First-principles data

crystal, theory, remark, result
monolayer GeSe on Ta(110), r²SCAN+rVV10 with HSE06 band edges, "the sheet didn't stay whole; this method failed a lab check: a barrier's change between two contacts, against spectra", electron barrier 1.127 eV; hole barrier 0.743 eV
LaZn5(10-10) on Sr2Nb2O7(010), r²SCAN+rVV10 with HSE06 band edges, this method failed a lab check: a barrier's change between two metals on one substrate, electron barrier -0.10 eV; hole barrier 4.15 eV
Pd5B2 in contact with AlN(10-10), r²SCAN with HSE06 band edges, this method failed its lab check, electron barrier 2.91 eV; hole barrier 2.70 eV
BaNb4O6(001) on RuTe2(100), r²SCAN+rVV10 with HSE06 band edges, this method failed a lab check: a barrier's change between two metals on one substrate, electron barrier -0.36 eV; hole barrier 1.06 eV
ZrRu2 in contact with InAs(100), r²SCAN with HSE06 band edges, this method failed its lab check, electron barrier -0.62 eV; hole barrier 0.87 eV
Fe(110)/LaScO3(100), r²SCAN+rVV10 with HSE06 band edges, -, electron barrier 1.70 eV
In(101)/β-gallia-structured Ga2O3(100), r²SCAN+rVV10 with HSE06 band edges, -, electron barrier 0.31 eV
Sn(100)/rutile-structured SiO2(100), r²SCAN+rVV10 with HSE06 band edges, -, electron barrier 2.05 eV
Nb(110)/MgF2(100), r²SCAN+rVV10 with HSE06 band edges, -, electron barrier 2.34 eV
Ge with an a-ZrO1.45N0.36 overlayer, r²SCAN with hybrid band edges, a learned potential made the glass; this method failed its lab check, electron barrier 1.757 eV; hole barrier 1.764 eV
Ca5Au2 in contact with O-terminated diamond(110), r²SCAN with HSE06 band edges, this method failed its lab check, electron barrier 1.58 eV; hole barrier 3.72 eV
TaAl3 on diamond(001), r²SCAN with HSE06 band edges, this method failed its lab check, electron barrier 4.20 eV; hole barrier 1.10 eV